Calculated properties

formula	symmetry	system	theory	result
CsHgScTe3	Cmcm	(131) surface	r2SCAN	surface energy 0.25 J/m2
MgWMoN$_4$	R3m	(11$\bar{2}$0) surface	r2SCAN	work function 3.67 eV